Simulation summary

In₄AlSb₅ (No. 119); GAM; ΔHf: 0.04 eV/atom
HfIrCu₄ (No. 216); r2SCAN meta-GGA; ΔHf: -0.30 eV/atom
In₄GaAs₅ (No. 82); DFT-LDA (remark: doubtful: it includes the strain energy of another functional's geometry); ΔHf: -0.22 eV/atom
Mg₂SeTe (No. 160); mBEEF; ΔHf: -1.20 eV/atom
W₂AlSb₃ (No. 115); DFT (PBEsol); ΔHf: 0.30 eV/atom
LuGaCO (No. 166); SevenNet-l3i5+D3(BJ) (machine-learned potential); ΔHf: -1.49 eV/atom
InGaB2N3Sb (Cm); MACE-MPA-0 (machine-learned potential); ΔHf: -0.35 eV/atom
ScCdAg₂ (No. 99); DFT-LDA; ΔHf: -0.20 eV/atom
Cu₂ZnGeSe₄ (No. 82); DFT-LDA (remark: doubtful: it includes the strain energy of another functional's geometry); ΔHf: -0.34 eV/atom
Y₂Pt₃Zn (No. 166); N12; ΔHf: -0.97 eV/atom
Y₂AsTe (No. 166); DFT-LDA; ΔHf: -1.65 eV/atom
CdGe2SeTe2 (P3m1); SCAN+rVV10; ΔHf: -0.19 eV/atom